Relaxed structures from a DFT study of W substituting for Al at the coincidence interface of RuAl(110) with N-terminated TiN(111)

They can include metastable forms and reference structures, such as a clean host or a free molecule. Learned potentials proposed many of the starting structures, and made any amorphous part.

A periodic cell (Al77N84Ru78Ti63W), relaxed in r2SCAN with the first 68 atoms held:
303
Lattice="-2.9827 8.4365 0 -17.8964 -4.2182 0 0.0428 -0.6317 20.9972" pbc="T T T"
Ti -6.276 -0.769 17.341
Ti -1.321 0.802 17.264
Ti -15.205 1.019 17.34
Ti -4.257 1.421 17.283
Ti -18.213 1.636 17.342
Ti -11.225 5.445 17.327
Ti -3.301 6.458 17.33
Ti -16.229 -4.036 17.393
Ti -11.24 -2.417 17.398
Ti -17.233 -1.185 17.447
Ti -9.238 -0.168 17.371
Ti -12.188 0.432 17.402
Ti -7.21 2.055 17.411
Ti -16.2 3.789 17.416
Ti -5.223 4.242 17.444
Ti -8.235 4.855 17.353
Ti -6.272 7.06 17.384
Ti -14.247 -1.791 17.511
Ti -10.185 2.658 17.452
Ti -13.209 3.204 17.458
Ti -2.273 3.633 17.485
N -17.883 -4.485 18.329
N -19.894 1.172 18.316
N -3.921 3.05 18.325
N -17.866 3.3 18.32
N -6.909 3.782 18.322
N -18.877 -1.853 18.401
N -2.942 0.342 18.428
N -14.887 2.618 18.404
N -9.933 4.431 18.433
N -4.916 5.973 18.383
N -15.898 -2.361 18.492
N -10.828 -0.698 18.526
N -16.986 0.495 18.493
N -5.899 0.877 18.505
N -8.864 1.602 18.53
N -11.845 2.06 18.506
N -12.892 4.904 18.521
N -12.853 -2.908 18.565
N -7.933 -1.406 18.616
N -13.88 -0.031 18.613
N -7.905 6.545 18.618
Ru -12.301 -0.96 19.931
Ru -15.267 -0.964 19.99
Ru -9.402 -0.799 20.03
Ru -6.415 -0.804 19.986
Al -1.974 1.276 20.005
Ru -18.279 -0.886 20.083
Ru -3.489 -0.833 20.1
Al -13.861 1.266 20.127
Ru -9.4 3.31 20.069
Ru -12.399 3.364 20.076
Al -10.833 5.459 20.068
Al -16.813 -3.007 20.161
Al -10.811 -3.02 20.215
Al -19.839 1.221 20.199
Al -16.813 1.253 20.227
Al -10.934 1.277 20.153
Al -7.927 1.266 20.227
Al -4.974 1.277 20.187
Ru -18.278 3.332 20.22
Ru -3.528 3.348 20.229
Ru -15.349 3.351 20.187
Ru -6.46 3.392 20.171
Al -7.901 5.463 20.235
Al -4.966 5.511 20.235
Ru -3.383 7.598 20.181
Al -13.825 -3.034 20.267
Ru -18.415 -2.352 1.165
Ru -15.413 -2.355 1.216
Ru -12.382 -2.335 1.227
Al -16.876 -0.252 1.249
Al -13.909 -0.259 1.245
Ru -15.365 1.836 1.176
Ru -12.409 1.835 1.151
Ru -9.448 1.837 1.207
Ru -18.373 1.868 1.2
Ru -6.461 1.867 1.218
Ru -3.459 1.897 1.18
Al -13.865 3.974 1.244
Al -10.918 3.969 1.204
Ru -12.385 6.115 1.184
Ru -9.462 6.1 1.154
Ru -6.48 6.097 1.246
Ru -3.484 6.084 1.204
Al -10.93 -0.243 1.262
Al -7.914 -0.237 1.275
Al -4.967 -0.227 1.27
Al -2.03 -0.235 1.258
Al -19.904 3.976 1.307
Al -16.863 3.977 1.322
Al -7.979 3.975 1.274
Al -4.993 3.989 1.344
Al -1.937 3.988 1.265
Al -16.915 -2.351 3.327
Al -13.903 -2.352 3.341
Al -10.902 -2.356 3.337
Ru -15.401 -0.236 3.342
Ru -12.411 -0.247 3.342
Al -19.895 1.877 3.314
Al -16.885 1.871 3.314
Al -13.882 1.864 3.291
Al -10.934 1.862 3.326
Al -7.938 1.868 3.341
Al -4.952 1.877 3.337
Al -1.992 1.877 3.327
Ru -12.399 3.974 3.314
Ru -9.449 3.974 3.331
Al -10.917 6.087 3.325
Al -7.972 6.087 3.33
Al -4.966 6.09 3.343
Ru -18.386 -0.232 3.353
Ru -9.426 -0.244 3.357
Ru -6.449 -0.236 3.351
Ru -3.482 -0.23 3.355
Ru -18.387 3.976 3.37
Ru -15.374 3.967 3.353
Ru -6.471 3.977 3.376
Ru -3.465 3.978 3.366
Ru -3.497 8.208 3.353
Ru -15.402 -2.347 5.445
Ru -9.421 -2.35 5.441
Al -16.903 -0.253 5.45
Ru -18.393 1.882 5.449
Ru -15.4 1.872 5.445
Ru -12.434 1.871 5.426
Ru -9.419 1.875 5.424
Al -19.899 4.001 5.449
Al -16.869 4.005 5.446
Ru -9.442 6.087 5.447
Ru -6.464 6.094 5.438
Ru -12.39 -2.358 5.452
Ru -18.418 -2.333 5.452
Al -13.9 -0.255 5.451
Al -10.923 -0.235 5.455
Al -7.917 -0.234 5.467
Al -4.974 -0.235 5.471
Al -2.008 -0.232 5.464
Ru -6.439 1.879 5.468
Ru -3.491 1.881 5.476
Al -13.883 3.983 5.461
Al -10.942 3.972 5.461
Al -7.952 3.983 5.46
Al -4.954 3.993 5.474
Al -2 3.986 5.473
Ru -3.471 6.097 5.453
Al -16.934 -2.322 7.482
Al -13.873 -2.344 7.501
Al -10.86 -2.328 7.542
W -16.9 1.903 7.523
Al -13.922 1.86 7.534
Al -10.9 1.866 7.454
Al -7.908 1.88 7.527
Al -2.048 1.861 7.549
Al -10.922 6.079 7.531
Al -7.976 6.084 7.522
Al -4.958 6.097 7.533
Ru -3.511 -0.27 7.611
Ru -18.423 -0.19 7.618
Ru -15.41 -0.232 7.585
Ru -12.409 -0.235 7.587
Ru -9.403 -0.239 7.554
Ru -6.428 -0.249 7.645
Ru -0.522 -0.24 7.572
Al -19.909 1.901 7.553
Al -4.972 1.882 7.593
Ru -18.38 4 7.571
Ru -15.37 3.981 7.63
Ru -12.437 3.961 7.619
Ru -9.429 3.984 7.582
Ru -6.438 4.015 7.593
Ru -3.473 4.015 7.648
Al -19.934 4.061 9.539
Ru -12.45 -2.39 9.613
Ru -18.414 -2.325 9.593
Ru -15.469 -2.332 9.574
Al -16.931 -0.254 9.595
Al -10.876 -0.291 9.559
Al -13.89 -0.249 9.6
Al -7.942 -0.245 9.566
Al -2.057 -0.197 9.572
Ru -9.384 1.827 9.628
Ru -12.315 1.861 9.575
Al -10.876 3.937 9.607
Al -7.916 3.949 9.573
Al -4.914 3.943 9.65
Ru -9.374 -2.384 9.706
Al -5.016 -0.244 9.726
Ru -3.452 1.849 9.722
Ru -15.446 1.854 9.71
Ru -6.441 1.907 9.729
Al -16.932 4.02 9.661
Al -2.003 3.962 9.682
Ru -18.495 1.99 9.757
Al -13.861 3.936 9.806
Ru -9.429 6.016 9.81
Ru -6.443 6.018 9.764
Ru -3.542 6.192 9.88
N -7.938 -1.337 11.177
N -0.002 -0.339 11.248
N -1.952 5.238 11.193
N -7.912 6.611 11.184
N -2.947 0.302 11.274
N -16.748 0.481 11.335
N -3.989 3.151 11.291
N -17.835 3.327 11.307
N -6.978 3.602 11.269
N -9.943 4.328 11.288
N -5.02 5.894 11.273
N -18.845 -1.633 11.398
N -10.926 -0.773 11.407
N -5.91 0.775 11.361
N -14.858 2.836 11.396
N -12.897 4.863 11.372
N -12.871 -2.978 11.467
N -15.869 -2.32 11.483
N -13.844 -0.178 11.482
N -8.93 1.42 11.473
N -11.92 2.153 11.479
Ti -13.561 1.571 12.33
Ti -2.627 1.999 12.34
Ti -5.653 2.546 12.345
Ti -19.485 2.771 12.303
Ti -14.526 -3.42 12.409
Ti -17.531 -2.808 12.374
Ti -9.569 -1.856 12.419
Ti -7.606 0.349 12.445
Ti -10.617 0.96 12.35
Ti -16.498 2.164 12.372
Ti -8.631 3.149 12.385
Ti -3.645 4.77 12.397
Ti -6.601 5.371 12.427
Ti -4.6 7.618 12.393
Ti -12.537 -1.258 12.464
Ti -15.514 -0.655 12.459
Ti -4.617 -0.24 12.468
Ti -18.518 -0.037 12.468
Ti -11.582 3.784 12.514
Ti -14.521 4.402 12.538
Ti -9.563 5.974 12.456
N -1.313 0.84 13.64
N -18.189 1.659 13.638
N -5.277 4.228 13.639
N -3.286 6.451 13.61
N -6.275 7.035 13.642
N -16.22 -4.019 13.673
N -14.205 -1.81 13.747
N -17.196 -1.183 13.696
N -6.276 -0.795 13.685
N -9.248 -0.19 13.716
N -12.219 0.424 13.74
N -15.196 1.041 13.705
N -4.284 1.442 13.655
N -7.259 2.021 13.68
N -10.235 2.625 13.716
N -13.209 3.225 13.746
N -2.294 3.656 13.651
N -16.2 3.835 13.739
N -8.251 4.833 13.651
N -11.225 5.463 13.694
N -11.217 -2.379 13.75
Ti -17.866 -4.546 14.818
Ti -2.972 0.26 14.843
Ti -15.883 -2.31 14.934
Ti -18.88 -1.715 14.872
Ti -7.903 -1.325 14.909
Ti -10.861 -0.724 14.928
Ti -13.872 -0.134 14.94
Ti -16.867 0.492 14.903
Ti -5.946 0.877 14.887
Ti -19.861 1.115 14.863
Ti -8.913 1.496 14.927
Ti -11.897 2.095 14.94
Ti -14.858 2.699 14.934
Ti -3.94 3.108 14.861
Ti -17.855 3.289 14.87
Ti -6.928 3.708 14.87
Ti -9.894 4.327 14.908
Ti -4.98 5.927 14.867
Ti -7.939 6.529 14.889
Ti -12.89 -2.908 14.98
Ti -12.873 4.941 14.954
N -1.642 -0.853 16.047
N -14.532 -3.435 16.129
N -17.535 -2.852 16.063
N -4.616 -0.259 16.104
N -18.537 -0.062 16.102
N -7.59 0.37 16.145
N -2.631 1.978 16.053
N -16.54 2.163 16.108
N -5.606 2.579 16.081
N -19.53 2.792 16.054
N -8.581 3.184 16.116
N -11.556 3.763 16.141
N -3.62 4.777 16.058
N -6.594 5.395 16.08
N -9.566 6 16.112
N -9.566 -1.83 16.155
N -12.553 -1.25 16.19
N -15.544 -0.678 16.169
N -10.563 0.975 16.16
N -13.545 1.545 16.15
N -14.527 4.361 16.159

A periodic cell (Al77N84Ru78Ti63W), relaxed in r2SCAN with the first 68 atoms held:
303
Lattice="-2.9827 8.4365 0 -17.8964 -4.2182 0 0.0428 -0.6317 20.9972" pbc="T T T"
Ti -6.276 -0.769 17.341
Ti -1.321 0.802 17.264
Ti -15.205 1.019 17.34
Ti -4.257 1.421 17.283
Ti -18.213 1.636 17.342
Ti -11.225 5.445 17.327
Ti -3.301 6.458 17.33
Ti -16.229 -4.036 17.393
Ti -11.24 -2.417 17.398
Ti -17.233 -1.185 17.447
Ti -9.238 -0.168 17.371
Ti -12.188 0.432 17.402
Ti -7.21 2.055 17.411
Ti -16.2 3.789 17.416
Ti -5.223 4.242 17.444
Ti -8.235 4.855 17.353
Ti -6.272 7.06 17.384
Ti -14.247 -1.791 17.511
Ti -10.185 2.658 17.452
Ti -13.209 3.204 17.458
Ti -2.273 3.633 17.485
N -17.883 -4.485 18.329
N -19.894 1.172 18.316
N -3.921 3.05 18.325
N -17.866 3.3 18.32
N -6.909 3.782 18.322
N -18.877 -1.853 18.401
N -2.942 0.342 18.428
N -14.887 2.618 18.404
N -9.933 4.431 18.433
N -4.916 5.973 18.383
N -15.898 -2.361 18.492
N -10.828 -0.698 18.526
N -16.986 0.495 18.493
N -5.899 0.877 18.505
N -8.864 1.602 18.53
N -11.845 2.06 18.506
N -12.892 4.904 18.521
N -12.853 -2.908 18.565
N -7.933 -1.406 18.616
N -13.88 -0.031 18.613
N -7.905 6.545 18.618
Ru -12.301 -0.96 19.931
Ru -15.267 -0.964 19.99
Ru -9.402 -0.799 20.03
Ru -6.415 -0.804 19.986
Al -1.974 1.276 20.005
Ru -18.279 -0.886 20.083
Ru -3.489 -0.833 20.1
Al -13.861 1.266 20.127
Ru -9.4 3.31 20.069
Ru -12.399 3.364 20.076
Al -10.833 5.459 20.068
Al -16.813 -3.007 20.161
Al -10.811 -3.02 20.215
Al -19.839 1.221 20.199
Al -16.813 1.253 20.227
Al -10.934 1.277 20.153
Al -7.927 1.266 20.227
Al -4.974 1.277 20.187
Ru -18.278 3.332 20.22
Ru -3.528 3.348 20.229
Ru -15.349 3.351 20.187
Ru -6.46 3.392 20.171
Al -7.901 5.463 20.235
Al -4.966 5.511 20.235
Ru -3.383 7.598 20.181
Al -13.825 -3.034 20.267
Ru -18.413 -2.361 1.166
Ru -15.413 -2.361 1.218
Ru -12.382 -2.338 1.228
Al -16.877 -0.258 1.244
Al -13.91 -0.264 1.248
Ru -15.365 1.829 1.176
Ru -12.413 1.828 1.153
Ru -9.443 1.829 1.2
Ru -18.376 1.86 1.2
Ru -6.458 1.861 1.219
Ru -3.457 1.889 1.181
Al -13.865 3.968 1.247
Al -10.918 3.961 1.204
Ru -12.384 6.106 1.183
Ru -9.46 6.092 1.154
Ru -6.478 6.09 1.246
Ru -3.48 6.078 1.211
Al -10.929 -0.25 1.262
Al -7.91 -0.245 1.275
Al -4.966 -0.234 1.27
Al -2.028 -0.243 1.258
Al -19.903 3.967 1.306
Al -16.865 3.97 1.317
Al -7.975 3.969 1.274
Al -4.989 3.982 1.346
Al -1.936 3.98 1.264
Al -16.915 -2.363 3.327
Al -13.9 -2.368 3.342
Al -10.899 -2.366 3.337
Ru -18.385 -0.255 3.348
Ru -12.411 -0.251 3.346
Ru -15.406 -0.25 3.341
Al -10.913 1.849 3.299
Al -19.873 1.864 3.339
Al -16.9 1.857 3.303
Al -13.903 1.85 3.305
Al -7.937 1.854 3.342
Al -4.945 1.864 3.338
Al -1.991 1.86 3.328
Ru -12.4 3.95 3.317
Ru -9.443 3.963 3.325
Al -10.917 6.071 3.325
Al -7.967 6.074 3.329
Al -4.962 6.074 3.344
Ru -9.421 -0.259 3.352
Ru -6.444 -0.25 3.351
Ru -3.477 -0.246 3.356
Ru -18.386 3.971 3.364
Ru -15.381 3.954 3.351
Ru -6.465 3.962 3.377
Ru -3.457 3.965 3.37
Ru -3.492 8.19 3.356
Ru -18.409 -2.365 5.448
Ru -15.41 -2.363 5.438
Ru -9.414 -2.379 5.445
Al -13.911 -0.278 5.438
Al -10.909 -0.27 5.444
Ru -12.424 1.849 5.422
Ru -15.408 1.856 5.445
Ru -9.427 1.854 5.423
Al -13.892 3.975 5.441
Al -10.921 3.958 5.447
Ru -9.431 6.072 5.444
Ru -6.459 6.072 5.442
Ru -12.398 -2.374 5.455
Al -16.914 -0.263 5.464
Al -7.917 -0.253 5.467
Al -4.964 -0.253 5.473
Al -2.005 -0.254 5.464
Ru -18.375 1.857 5.457
Ru -6.433 1.858 5.466
Ru -3.478 1.862 5.481
Al -19.882 3.964 5.458
Al -16.881 3.975 5.46
Al -7.953 3.96 5.46
Al -4.948 3.968 5.474
Al -1.982 3.97 5.482
Ru -3.471 6.074 5.454
Al -16.933 -2.385 7.487
Al -13.901 -2.352 7.496
Al -10.862 -2.38 7.539
Al -10.896 1.837 7.46
W -13.925 1.865 7.529
Al -7.904 1.854 7.517
Al -10.895 6.08 7.525
Al -7.972 6.063 7.523
Al -4.955 6.064 7.536
Ru -15.415 -0.251 7.584
Ru -12.402 -0.265 7.571
Ru -9.41 -0.269 7.551
Ru -6.419 -0.265 7.644
Ru -3.499 -0.289 7.616
Ru -0.521 -0.286 7.572
Ru -18.412 -0.235 7.624
Al -2.018 1.848 7.558
Al -19.869 1.862 7.552
Al -16.934 1.859 7.558
Al -4.961 1.862 7.592
Ru -12.415 3.945 7.6
Ru -18.364 3.966 7.578
Ru -15.375 3.963 7.622
Ru -9.435 3.961 7.584
Ru -6.438 3.991 7.591
Ru -3.467 3.989 7.645
Al -19.908 4.002 9.526
Ru -18.388 -2.393 9.62
Ru -12.454 -2.416 9.606
Ru -15.465 -2.348 9.577
Al -16.933 -0.29 9.58
Al -13.893 -0.276 9.607
Al -10.867 -0.343 9.566
Al -7.94 -0.277 9.559
Al -2.052 -0.23 9.585
Ru -12.287 1.811 9.598
Ru -9.376 1.792 9.618
Al -10.867 3.9 9.628
Al -7.919 3.919 9.568
Al -4.907 3.912 9.642
Al -16.936 3.995 9.645
Ru -9.368 -2.433 9.684
Al -5.009 -0.268 9.73
Ru -3.441 1.826 9.723
Ru -15.47 1.854 9.7
Ru -6.439 1.881 9.723
Al -1.975 3.919 9.68
Ru -18.467 1.936 9.812
Al -13.856 3.903 9.81
Ru -9.429 5.994 9.813
Ru -6.44 5.984 9.767
Ru -3.542 6.145 9.862
N -7.94 -1.344 11.18
N -0.007 -0.313 11.227
N -1.965 5.238 11.184
N -7.91 6.614 11.177
N -2.95 0.298 11.277
N -16.75 0.508 11.296
N -3.998 3.142 11.29
N -17.837 3.342 11.309
N -6.977 3.606 11.265
N -9.946 4.333 11.304
N -5.013 5.909 11.269
N -18.851 -1.621 11.389
N -10.931 -0.766 11.426
N -5.912 0.774 11.364
N -14.862 2.833 11.391
N -12.898 4.864 11.376
N -12.874 -2.965 11.47
N -15.875 -2.313 11.481
N -13.844 -0.168 11.488
N -8.936 1.43 11.478
N -11.934 2.18 11.497
Ti -10.625 0.971 12.338
Ti -13.572 1.574 12.344
Ti -2.634 2.001 12.338
Ti -5.657 2.548 12.345
Ti -19.492 2.782 12.287
Ti -14.529 -3.413 12.405
Ti -17.541 -2.799 12.387
Ti -9.572 -1.85 12.413
Ti -15.527 -0.647 12.447
Ti -7.61 0.353 12.441
Ti -16.506 2.17 12.379
Ti -8.631 3.153 12.386
Ti -3.653 4.774 12.396
Ti -6.602 5.374 12.428
Ti -4.604 7.624 12.401
Ti -12.543 -1.255 12.471
Ti -4.619 -0.237 12.469
Ti -18.543 -0.03 12.464
Ti -11.583 3.795 12.536
Ti -14.523 4.408 12.528
Ti -9.566 5.978 12.458
N -1.315 0.847 13.64
N -18.194 1.665 13.632
N -2.297 3.66 13.648
N -5.278 4.231 13.636
N -3.288 6.457 13.607
N -6.276 7.037 13.642
N -16.223 -4.013 13.669
N -14.211 -1.804 13.747
N -17.197 -1.172 13.691
N -6.278 -0.791 13.686
N -9.25 -0.186 13.716
N -12.222 0.431 13.743
N -15.202 1.046 13.703
N -4.286 1.443 13.656
N -7.261 2.023 13.681
N -10.236 2.629 13.72
N -16.203 3.839 13.737
N -8.251 4.838 13.652
N -11.226 5.472 13.7
N -11.22 -2.377 13.75
N -13.214 3.232 13.754
Ti -17.867 -4.542 14.817
Ti -2.969 0.264 14.841
Ti -15.883 -2.304 14.934
Ti -18.88 -1.709 14.869
Ti -7.904 -1.323 14.911
Ti -10.863 -0.719 14.928
Ti -13.879 -0.128 14.939
Ti -16.869 0.495 14.9
Ti -5.948 0.88 14.889
Ti -19.862 1.122 14.858
Ti -8.914 1.5 14.926
Ti -11.9 2.097 14.947
Ti -14.861 2.705 14.936
Ti -3.941 3.114 14.856
Ti -17.861 3.295 14.867
Ti -6.929 3.71 14.869
Ti -9.893 4.332 14.913
Ti -4.981 5.93 14.868
Ti -7.937 6.533 14.889
Ti -12.893 -2.906 14.98
Ti -12.877 4.946 14.959
N -1.643 -0.851 16.047
N -14.535 -3.432 16.128
N -17.537 -2.849 16.061
N -4.616 -0.256 16.104
N -18.539 -0.058 16.1
N -7.591 0.373 16.146
N -2.632 1.98 16.053
N -16.543 2.165 16.107
N -5.605 2.581 16.081
N -19.531 2.795 16.053
N -8.581 3.185 16.117
N -11.556 3.766 16.142
N -3.621 4.779 16.057
N -6.593 5.397 16.08
N -9.564 6.003 16.113
N -9.568 -1.827 16.156
N -12.556 -1.248 16.19
N -15.548 -0.675 16.168
N -10.564 0.977 16.161
N -13.547 1.547 16.151
N -14.53 4.364 16.16

A periodic cell (Al77N84Ru78Ti63W), relaxed in r2SCAN with the first 68 atoms held:
303
Lattice="-2.9827 8.4365 0 -17.8964 -4.2182 0 0.0428 -0.6317 20.9972" pbc="T T T"
Ti -6.276 -0.769 17.341
Ti -1.321 0.802 17.264
Ti -15.205 1.019 17.34
Ti -4.257 1.421 17.283
Ti -18.213 1.636 17.342
Ti -11.225 5.445 17.327
Ti -3.301 6.458 17.33
Ti -16.229 -4.036 17.393
Ti -11.24 -2.417 17.398
Ti -17.233 -1.185 17.447
Ti -9.238 -0.168 17.371
Ti -12.188 0.432 17.402
Ti -7.21 2.055 17.411
Ti -16.2 3.789 17.416
Ti -5.223 4.242 17.444
Ti -8.235 4.855 17.353
Ti -6.272 7.06 17.384
Ti -14.247 -1.791 17.511
Ti -10.185 2.658 17.452
Ti -13.209 3.204 17.458
Ti -2.273 3.633 17.485
N -17.883 -4.485 18.329
N -19.894 1.172 18.316
N -3.921 3.05 18.325
N -17.866 3.3 18.32
N -6.909 3.782 18.322
N -18.877 -1.853 18.401
N -2.942 0.342 18.428
N -14.887 2.618 18.404
N -9.933 4.431 18.433
N -4.916 5.973 18.383
N -15.898 -2.361 18.492
N -10.828 -0.698 18.526
N -16.986 0.495 18.493
N -5.899 0.877 18.505
N -8.864 1.602 18.53
N -11.845 2.06 18.506
N -12.892 4.904 18.521
N -12.853 -2.908 18.565
N -7.933 -1.406 18.616
N -13.88 -0.031 18.613
N -7.905 6.545 18.618
Ru -12.301 -0.96 19.931
Ru -15.267 -0.964 19.99
Ru -9.402 -0.799 20.03
Ru -6.415 -0.804 19.986
Al -1.974 1.276 20.005
Ru -18.279 -0.886 20.083
Ru -3.489 -0.833 20.1
Al -13.861 1.266 20.127
Ru -9.4 3.31 20.069
Ru -12.399 3.364 20.076
Al -10.833 5.459 20.068
Al -16.813 -3.007 20.161
Al -10.811 -3.02 20.215
Al -19.839 1.221 20.199
Al -16.813 1.253 20.227
Al -10.934 1.277 20.153
Al -7.927 1.266 20.227
Al -4.974 1.277 20.187
Ru -18.278 3.332 20.22
Ru -3.528 3.348 20.229
Ru -15.349 3.351 20.187
Ru -6.46 3.392 20.171
Al -7.901 5.463 20.235
Al -4.966 5.511 20.235
Ru -3.383 7.598 20.181
Al -13.825 -3.034 20.267
Ru -18.417 -2.35 1.158
Ru -15.413 -2.351 1.213
Ru -12.381 -2.326 1.222
Al -13.909 -0.252 1.248
Al -16.876 -0.246 1.245
Ru -15.365 1.84 1.179
Ru -12.412 1.839 1.156
Ru -9.447 1.842 1.207
Ru -18.373 1.872 1.204
Ru -6.458 1.872 1.218
Ru -3.458 1.9 1.181
Al -13.864 3.977 1.244
Al -10.917 3.972 1.204
Ru -12.379 6.12 1.176
Ru -9.461 6.104 1.154
Ru -6.48 6.1 1.246
Ru -3.48 6.089 1.21
Al -10.928 -0.237 1.261
Al -7.91 -0.231 1.274
Al -4.965 -0.223 1.27
Al -2.03 -0.234 1.257
Al -19.902 3.977 1.305
Al -16.864 3.979 1.32
Al -7.978 3.979 1.273
Al -4.989 3.994 1.345
Al -1.938 3.992 1.265
Al -16.937 -2.34 3.299
Al -13.899 -2.34 3.322
Al -10.876 -2.342 3.309
Ru -18.385 -0.226 3.347
Ru -15.406 -0.237 3.341
Ru -12.409 -0.239 3.345
Al -19.874 1.889 3.34
Al -16.883 1.882 3.328
Al -13.903 1.878 3.321
Al -10.932 1.871 3.326
Al -7.933 1.878 3.34
Al -4.947 1.886 3.338
Al -1.991 1.884 3.328
Ru -12.399 3.98 3.315
Ru -9.447 3.984 3.329
Al -10.916 6.095 3.327
Al -7.969 6.095 3.33
Al -4.964 6.096 3.342
Ru -9.419 -0.231 3.352
Ru -6.445 -0.227 3.351
Ru -3.479 -0.223 3.356
Ru -18.385 4.001 3.369
Ru -15.374 3.996 3.353
Ru -6.467 3.985 3.374
Ru -3.459 3.989 3.368
Ru -3.495 8.211 3.352
Ru -18.398 -2.326 5.443
Ru -15.4 -2.331 5.42
Ru -12.392 -2.339 5.437
Ru -9.432 -2.341 5.444
Al -13.908 -0.208 5.433
Al -10.904 -0.216 5.444
Ru -12.415 1.881 5.431
Ru -9.412 1.892 5.423
Al -16.871 3.979 5.449
Ru -9.437 6.102 5.446
Ru -6.459 6.108 5.44
Al -16.912 -0.21 5.458
Al -7.917 -0.224 5.467
Al -4.969 -0.222 5.472
Al -2.001 -0.216 5.465
Ru -18.391 1.898 5.462
Ru -15.402 1.891 5.457
Ru -6.436 1.888 5.469
Ru -3.484 1.894 5.476
Al -19.894 3.998 5.452
Al -13.883 3.981 5.46
Al -10.936 3.991 5.459
Al -7.946 3.997 5.458
Al -4.954 4.001 5.471
Al -1.986 4.001 5.479
Ru -3.477 6.107 5.455
Al -16.918 -2.316 7.474
W -13.878 -2.329 7.511
Al -13.928 1.874 7.525
Al -10.88 1.904 7.459
Al -7.906 1.893 7.527
Al -2.026 1.893 7.545
Al -10.92 6.095 7.527
Al -7.969 6.104 7.522
Al -4.954 6.111 7.536
Al -10.866 -2.334 7.553
Ru -3.5 -0.252 7.611
Ru -18.412 -0.182 7.613
Ru -15.41 -0.206 7.569
Ru -12.397 -0.215 7.571
Ru -9.408 -0.228 7.553
Ru -6.426 -0.234 7.645
Ru -0.512 -0.231 7.574
Al -19.895 1.893 7.554
Al -16.924 1.909 7.551
Al -4.967 1.894 7.594
Ru -18.375 4.008 7.577
Ru -15.378 4 7.624
Ru -12.436 3.977 7.614
Ru -9.42 4.006 7.582
Ru -6.437 4.029 7.592
Ru -3.481 4.027 7.641
Al -19.924 4.063 9.544
Ru -18.397 -2.308 9.596
Ru -15.497 -2.296 9.593
Al -16.926 -0.199 9.572
Al -13.91 -0.188 9.602
Al -10.862 -0.248 9.557
Al -7.94 -0.227 9.567
Al -2.045 -0.173 9.573
Ru -9.375 1.847 9.632
Ru -12.315 1.878 9.568
Al -10.876 3.954 9.602
Al -7.907 3.969 9.575
Ru -9.367 -2.364 9.709
Ru -12.424 -2.324 9.661
Al -5.011 -0.227 9.725
Ru -15.445 1.923 9.688
Ru -6.439 1.922 9.728
Ru -3.442 1.867 9.718
Al -4.911 3.958 9.652
Al -1.988 3.983 9.653
Al -16.921 4.05 9.681
Ru -18.479 2.003 9.784
Al -13.857 3.956 9.786
Ru -9.429 6.031 9.809
Ru -6.44 6.041 9.765
Ru -3.545 6.205 9.876
N -7.937 -1.332 11.175
N -1.949 5.236 11.182
N -7.916 6.607 11.188
N -2.95 0.304 11.271
N -16.763 0.472 11.341
N -3.994 3.15 11.292
N -17.833 3.342 11.321
N -6.981 3.6 11.273
N -9.943 4.326 11.285
N -5.018 5.888 11.27
N -2.986 8.091 11.251
N -18.849 -1.649 11.403
N -10.938 -0.785 11.391
N -5.91 0.775 11.357
N -14.865 2.829 11.405
N -12.903 4.859 11.364
N -12.879 -2.998 11.475
N -15.857 -2.343 11.517
N -13.846 -0.192 11.487
N -8.932 1.414 11.475
N -11.922 2.143 11.478
Ti -10.62 0.952 12.349
Ti -13.568 1.567 12.317
Ti -2.63 1.999 12.341
Ti -5.655 2.544 12.344
Ti -19.484 2.765 12.289
Ti -14.516 -3.434 12.442
Ti -17.53 -2.812 12.369
Ti -9.567 -1.862 12.417
Ti -15.521 -0.658 12.447
Ti -7.607 0.346 12.448
Ti -16.503 2.158 12.365
Ti -8.633 3.146 12.383
Ti -3.65 4.768 12.396
Ti -6.604 5.368 12.424
Ti -4.602 7.616 12.391
Ti -12.541 -1.265 12.471
Ti -4.617 -0.241 12.467
Ti -18.522 -0.043 12.463
Ti -11.584 3.778 12.509
Ti -14.519 4.39 12.544
Ti -9.562 5.972 12.456
N -1.314 0.835 13.643
N -18.194 1.654 13.638
N -5.279 4.227 13.639
N -3.289 6.449 13.61
N -6.276 7.033 13.64
N -16.222 -4.027 13.685
N -11.217 -2.382 13.749
N -17.198 -1.188 13.698
N -6.277 -0.798 13.684
N -9.252 -0.194 13.713
N -12.22 0.419 13.74
N -15.199 1.034 13.705
N -4.287 1.44 13.656
N -7.261 2.019 13.681
N -10.237 2.621 13.713
N -13.208 3.219 13.745
N -2.296 3.654 13.651
N -16.199 3.828 13.745
N -8.252 4.831 13.651
N -11.227 5.459 13.69
N -14.206 -1.811 13.757
Ti -17.865 -4.55 14.817
Ti -2.975 0.258 14.844
Ti -15.883 -2.31 14.939
Ti -18.882 -1.717 14.872
Ti -7.905 -1.328 14.907
Ti -10.86 -0.727 14.928
Ti -13.871 -0.137 14.939
Ti -16.867 0.487 14.901
Ti -5.948 0.875 14.888
Ti -19.864 1.111 14.863
Ti -8.915 1.493 14.927
Ti -11.899 2.092 14.937
Ti -14.861 2.696 14.934
Ti -3.942 3.107 14.859
Ti -17.856 3.282 14.875
Ti -6.93 3.705 14.869
Ti -9.898 4.326 14.906
Ti -4.984 5.926 14.868
Ti -7.94 6.529 14.888
Ti -12.887 -2.911 14.989
Ti -12.873 4.939 14.954
N -1.644 -0.854 16.047
N -14.532 -3.438 16.131
N -17.536 -2.853 16.063
N -4.617 -0.26 16.104
N -18.537 -0.063 16.101
N -7.591 0.369 16.145
N -2.631 1.976 16.053
N -16.54 2.158 16.109
N -5.607 2.578 16.081
N -19.531 2.79 16.055
N -8.582 3.183 16.115
N -11.556 3.761 16.14
N -3.622 4.776 16.057
N -6.595 5.393 16.08
N -9.567 5.998 16.111
N -9.565 -1.831 16.155
N -12.553 -1.251 16.191
N -15.545 -0.678 16.169
N -10.563 0.974 16.16
N -13.545 1.543 16.15
N -14.525 4.358 16.16
